First-principles data

Compound  Space group  Functional  Volume [Å³ per atom]
cesium palladium selenide Cs$_2$Pd$_3$Se$_4$  Fmmm  BEEF-vdW  31
Sc2Se3  R-3  PBEsol  24